| Formula | System | Functional | Remark | Result |
|---|---|---|---|---|
| (001)-oriented polar orthorhombic Hf₀.₅Zr₀.₅O₂ (space group Pca2_1) between short-circuited (110)-oriented molybdenum electrodes | 8 cation planes thick, ordered alloy, bcc Mo strained to fit the film, abrupt single-domain model, polarization counted from cubic fluorite, with Zn in place of all the outermost cations and 1 O removed for each outermost cation at its top interface, at the top electrode | RPBE on r²SCAN+rVV10 geometries | the same calculation in r2SCAN+rVV10 missed its lab check; includes any change in the interface's bonding | change in the electron barrier on polarization switching (pointing away from the electrode minus toward it) 0.65 eV |
| zero-bias junction of w-Al₀.₈₆B₀.₁₄N(0001) with N-terminated NbN(111) on both sides | 8 cation planes thick, ordered alloy with zigzag chains of the rarer cation, rock-salt NbN strained to fit the film, single domain | TASK on r²SCAN+rVV10 geometries | the same calculation in r2SCAN+rVV10 missed its lab check; an electrode reconstructed; an interface reacted; includes any change in the interface's bonding | change in the electron barrier on polarization switching (pointing away from the electrode minus toward it) 0.93 eV |
| zero-bias junction of w-Ga₀.₆₇Sc₀.₃₃N(0001) with Ru-terminated RuAl(001) on both sides | 8 cation planes thick, ordered alloy with zigzag chains of the rarer cation, CsCl-type RuAl strained to fit the film, single domain | r²SCAN+rVV10 | this method missed its lab check; an interface reacted; includes any change in the interface's bonding | change in the electron barrier on polarization switching (pointing away from the electrode minus toward it) 0.56 eV; effective screening length 0.022 Å |
| a shorted capacitor of polar (Pca21) Hf0.5Zr0.5O2 (001) between Ti-ended TiN(111) electrodes | 8 cation planes thick, ordered alloy, rock-salt TiN strained to fit the film, abrupt single-domain model, polarization counted from cubic fluorite, with Nb in place of the metal of the electrode's first plane at its top interface, at the top electrode | LDA on r²SCAN+rVV10 geometries | the same calculation in r2SCAN+rVV10 missed its lab check; includes any change in the interface's bonding | change in the electron barrier on polarization switching (pointing away from the electrode minus toward it) -0.74 eV |
| short-circuited TaN(111)/Hf₀.₅Zr₀.₅O₂(001)/TaN(111) capacitor with a polar Pca2_1 film and Ta-terminated electrodes | 8 cation planes thick, ordered alloy, rock-salt TaN strained to fit the film, abrupt single-domain model, polarization counted from cubic fluorite, with 1 O added for each outermost cation at its top interface, at the top electrode | TASK on r²SCAN+rVV10 geometries | the same calculation in r2SCAN+rVV10 missed its lab check; an electrode reconstructed; includes any change in the interface's bonding | change in the electron barrier on polarization switching (pointing away from the electrode minus toward it) 0.31 eV |
| zero-bias junction of w-AlN(0001) with Ti-terminated TiN(111) on both sides | 8 cation planes thick, rock-salt TiN strained to fit the film, abrupt single-domain model, with 1 N added for each outermost cation at its top interface, at the top electrode | PBEsol with a finer k-mesh on r²SCAN+rVV10 geometries | the same calculation in r2SCAN+rVV10 missed its lab check; an electrode reconstructed; includes any change in the interface's bonding | change in the electron barrier on polarization switching (pointing away from the electrode minus toward it) 0.64 eV |
| a shorted capacitor of polar (Pca21) Hf0.5Zr0.5O2 (111) between Ru(0001) electrodes | 6 cation planes thick, ordered alloy, hcp Ru strained to fit the film, abrupt single-domain model, polarization counted from cubic fluorite, with In in place of all the outermost cations and 1/2 O removed for each outermost cation at its top interface, at the top electrode | LDA on r²SCAN+rVV10 geometries | the same calculation in r2SCAN+rVV10 missed its lab check; includes any change in the interface's bonding | change in the electron barrier on polarization switching (pointing away from the electrode minus toward it) -0.19 eV |
| IrAl/HfO₂/IrAl capacitor (polar Pca2_1 (001) film, (110) electrodes, short-circuited) | 8 cation planes thick, CsCl-type IrAl strained to fit the film, abrupt single-domain model, polarization counted from cubic fluorite | r²SCAN+rVV10 | this method missed its lab check; sensitive to the k-mesh; includes any change in the interface's bonding | change in the electron barrier on polarization switching (pointing away from the electrode minus toward it) -0.26 eV; effective screening length -0.020 Å |
| (0001)-oriented wurtzite-type AlN between Ru(0001) electrodes at zero bias | 16 cation planes thick, hcp Ru strained to fit the film, abrupt single-domain model | PBEsol with a finer k-mesh on r²SCAN+rVV10 geometries | the same calculation in r2SCAN+rVV10 missed its lab check; sensitive to the k-mesh; includes any change in the interface's bonding | change in the electron barrier on polarization switching (pointing away from the electrode minus toward it) -0.10 eV |
| short-circuited TiN(111)/HfO₂(001)/TiN(111) capacitor with a polar Pca2_1 film and Ti-terminated electrodes | 8 cation planes thick, rock-salt TiN strained to fit the film, abrupt single-domain model, polarization counted from cubic fluorite, with 1/2 F added for each outermost cation at its top interface, at the top electrode | PBEsol with a finer k-mesh on r²SCAN+rVV10 geometries | the same calculation in r2SCAN+rVV10 missed its lab check; includes any change in the interface's bonding | change in the electron barrier on polarization switching (pointing away from the electrode minus toward it) 0.47 eV |
| zero-bias junction of w-Zn₀.₆₇Mg₀.₃₃O(0001) with Ni-terminated NiAl(001) on both sides | 8 cation planes thick, ordered alloy with zigzag chains of the rarer cation, CsCl-type NiAl strained to fit the film, abrupt single-domain model | PBEsol on r²SCAN+rVV10 geometries | the same calculation in r2SCAN+rVV10 missed its lab check; a band edge is near the Fermi level in r2SCAN+rVV10, so carriers may spill into the film; includes any change in the interface's bonding | change in the electron barrier on polarization switching (pointing away from the electrode minus toward it) -0.40 eV |
| a shorted capacitor of wurtzite Al0.67Sc0.33N (0001) on Pt(111) and under Ti(0001) | 8 cation planes thick, ordered alloy with zigzag chains of the rarer cation, fcc Pt and hcp Ti strained to fit the film, single domain, at the top electrode | LDA on r²SCAN+rVV10 geometries | the same calculation in r2SCAN+rVV10 missed its lab check; an electrode reconstructed; an interface reacted; includes any change in the interface's bonding | change in the electron barrier on polarization switching (pointing away from the electrode minus toward it) 0.27 eV |
| zero-bias junction of w-Al₀.₆₇Sc₀.₃₃N(0001) with Ti-terminated TiN(111) on both sides | 8 cation planes thick, ordered alloy with zigzag chains of the rarer cation, rock-salt TiN strained to fit the film, abrupt single-domain model, with Hf in place of all the outermost cations at its top interface, at the top electrode | TASK on r²SCAN+rVV10 geometries | the same calculation in r2SCAN+rVV10 missed its lab check; the electrode is strained by up to 5.6%; includes any change in the interface's bonding | change in the electron barrier on polarization switching (pointing away from the electrode minus toward it) -0.09 eV |
| a shorted capacitor of polar (Pca21) ZrO2 (001) between N-ended MoN(0001) electrodes | 8 cation planes thick, NiAs-type MoN strained to fit the film, abrupt single-domain model, polarization counted from cubic fluorite | PBEsol with a finer k-mesh on r²SCAN+rVV10 geometries | the same calculation in r2SCAN+rVV10 missed its lab check; the electrode is strained by up to 7.6%; an electrode reconstructed; includes any change in the interface's bonding | change in the electron barrier on polarization switching (pointing away from the electrode minus toward it) -1.64 eV |
| Pt(111)/w-Al₀.₆₇Sc₀.₃₃N(0001)/Pt(111) capacitor in short circuit | 8 cation planes thick, ordered alloy with zigzag chains of the rarer cation, fcc Pt strained to fit the film, abrupt single-domain model, with Hf in place of all the outermost cations at its top interface, at the top electrode | RPBE on r²SCAN+rVV10 geometries | the same calculation in r2SCAN+rVV10 missed its lab check; includes any change in the interface's bonding | change in the electron barrier on polarization switching (pointing away from the electrode minus toward it) 1.42 eV |
| (111)-oriented polar orthorhombic HfO₂ (space group Pca2_1) between short-circuited (0001)-oriented ruthenium electrodes | 6 cation planes thick, hcp Ru strained to fit the film, abrupt single-domain model, polarization counted from cubic fluorite, with 1/2 N added for each outermost cation at its top interface, at the bottom electrode | RPBE on r²SCAN+rVV10 geometries | the same calculation in r2SCAN+rVV10 missed its lab check; includes any change in the interface's bonding | change in the electron barrier on polarization switching (pointing away from the electrode minus toward it) -0.13 eV |
| (001)-oriented polar orthorhombic HfO₂ (space group Pca2_1) between short-circuited (110)-oriented molybdenum electrodes | 8 cation planes thick, bcc Mo strained to fit the film, abrupt single-domain model, polarization counted from cubic fluorite, with 1/2 O removed and 1/2 N added for each outermost cation at its top interface, at the top electrode | RPBE on r²SCAN+rVV10 geometries | the same calculation in r2SCAN+rVV10 missed its lab check; includes any change in the interface's bonding | change in the electron barrier on polarization switching (pointing away from the electrode minus toward it) 0.52 eV |
| (0001)-oriented wurtzite-type Al₀.₆₇Sc₀.₃₃N between Ru(0001) electrodes at zero bias | 10 cation planes thick, ordered alloy with zigzag chains of the rarer cation, hcp Ru strained to fit the film, abrupt single-domain model | PBEsol on r²SCAN+rVV10 geometries | the same calculation in r2SCAN+rVV10 missed its lab check; includes any change in the interface's bonding | change in the electron barrier on polarization switching (pointing away from the electrode minus toward it) -0.32 eV |
| short-circuited IrO₂(100)/Hf₀.₅Zr₀.₅O₂(001)/IrO₂(100) capacitor with a polar Pca2_1 film and O-terminated electrodes | 8 cation planes thick, ordered alloy, rutile IrO2 strained to fit the film, abrupt single-domain model, polarization counted from cubic fluorite, with 1/2 O removed for each outermost cation at its top interface, at the top electrode | LDA on r²SCAN+rVV10 geometries | the same calculation in r2SCAN+rVV10 missed its lab check; an electrode reconstructed; includes any change in the interface's bonding | change in the electron barrier on polarization switching (pointing away from the electrode minus toward it) 0.61 eV |
| shorted Hf₀.₅Zr₀.₅O₂-based FeCAP (Pca21 phase, (001) orientation) with CoSi₂(001) electrodes terminated by silicon | 8 cation planes thick, ordered alloy, fluorite-type CoSi2 strained to fit the film, abrupt single-domain model, polarization counted from cubic fluorite, with 1/2 F added for each outermost cation at its top interface, at the bottom electrode | LDA on r²SCAN+rVV10 geometries | the same calculation in r2SCAN+rVV10 missed its lab check; the electrode is strained by up to 5.1%; an electrode reconstructed; includes any change in the interface's bonding | change in the electron barrier on polarization switching (pointing away from the electrode minus toward it) -0.06 eV |
| Mo(110)/w-Al₀.₆₇Sc₀.₃₃N(0001)/Mo(110) capacitor in short circuit | 8 cation planes thick, ordered alloy with zigzag chains of the rarer cation, bcc Mo strained to fit the film, single domain, with Si in place of all the outermost cations at its top interface, at the bottom electrode | LDA on r²SCAN+rVV10 geometries | the same calculation in r2SCAN+rVV10 missed its lab check; an interface reacted; includes any change in the interface's bonding | change in the electron barrier on polarization switching (pointing away from the electrode minus toward it) -0.27 eV |
| short-circuited TiN(111)/ZrO₂(001)/TiN(111) capacitor with a polar Pca2_1 film and Ti-terminated electrodes | 8 cation planes thick, rock-salt TiN strained to fit the film, abrupt single-domain model, polarization counted from cubic fluorite, with 1 O removed for each outermost cation at its top interface, at the top electrode | LDA on r²SCAN+rVV10 geometries | the same calculation in r2SCAN+rVV10 missed its lab check; a band edge is near the Fermi level in r2SCAN+rVV10, so carriers may spill into the film; electrons in the film probably pin an interface's barrier; includes any change in the interface's bonding | change in the electron barrier on polarization switching (pointing away from the electrode minus toward it) 0.73 eV |
| a shorted capacitor of polar (Pca21) Hf0.5Zr0.5O2 (001) between O-ended RuO2(100) electrodes | 8 cation planes thick, ordered alloy, rutile RuO2 strained to fit the film, abrupt single-domain model, polarization counted from cubic fluorite, with 1 O removed for each outermost cation at its top interface, at the top electrode | TASK on r²SCAN+rVV10 geometries | the same calculation in r2SCAN+rVV10 missed its lab check; an electrode reconstructed; sensitive to spin; includes any change in the interface's bonding | change in the electron barrier on polarization switching (pointing away from the electrode minus toward it) -0.18 eV |
| PbTiO₃(001) thin-film capacitor (polar tetragonal P4mm phase) with O-terminated IrO₂(110) electrodes at zero bias (short circuit) | 11 cation planes thick, ending in TiO2, rutile IrO2 strained to fit the film, abrupt single-domain model | LDA on r²SCAN+rVV10 geometries | the same calculation in r2SCAN+rVV10 missed its lab check; an electrode reconstructed; a band edge is near the Fermi level in r2SCAN+rVV10, so carriers may spill into the film; includes any change in the interface's bonding | change in the electron barrier on polarization switching (pointing away from the electrode minus toward it) 0.44 eV |
| a shorted capacitor of wurtzite AlN (0001) between Pt(111) electrodes | 8 cation planes thick, fcc Pt strained to fit the film, abrupt single-domain model, with 1/3 N removed for each outermost cation at its top interface, at the bottom electrode | RPBE on r²SCAN+rVV10 geometries | the same calculation in r2SCAN+rVV10 missed its lab check; an electrode reconstructed; includes any change in the interface's bonding | change in the electron barrier on polarization switching (pointing away from the electrode minus toward it) 0.00 eV |
| shorted capacitor of wurtzite Al0.67Sc0.33N (0001) on Pt(111) and under Zr-ended ZrN(111) | 8 cation planes thick, ordered alloy with zigzag chains of the rarer cation, fcc Pt and rock-salt ZrN strained to fit the film, abrupt single-domain model, at the bottom electrode | r²SCAN+rVV10 | this method missed its lab check; includes any change in the interface's bonding | change in the electron barrier on polarization switching (pointing away from the electrode minus toward it) -0.58 eV; effective screening length -0.024 Å |
| polar orthorhombic Hf₀.₅Zr₀.₅O₂(111) thin film (space group Pca2_1) with iridium (111) top and bottom electrodes shorted together | 6 cation planes thick, ordered alloy, fcc Ir strained to fit the film, abrupt single-domain model, polarization counted from cubic fluorite, with 1/2 O removed for each outermost cation at its top interface, at the bottom electrode | LDA on r²SCAN+rVV10 geometries | the same calculation in r2SCAN+rVV10 missed its lab check; includes any change in the interface's bonding | change in the electron barrier on polarization switching (pointing away from the electrode minus toward it) -0.17 eV |
| a shorted capacitor of polar (Pca21) Hf0.5Zr0.5O2 (001) between SrO-ended SrVO3(001) electrodes | 8 cation planes thick, ordered alloy, cubic perovskite SrVO3 strained to fit the film, abrupt single-domain model, polarization counted from cubic fluorite | PBEsol with a finer k-mesh on r²SCAN+rVV10 geometries | the same calculation in r2SCAN+rVV10 missed its lab check; the electrode is strained by up to 6.8%; sensitive to spin; includes any change in the interface's bonding | change in the electron barrier on polarization switching (pointing away from the electrode minus toward it) -0.75 eV |